First-principles data

We ran r2SCAN+rVV10 on CaMg₅Sb₄ (space group P3̄m1) and found that its average volume per atom is 27 Å^3/atom.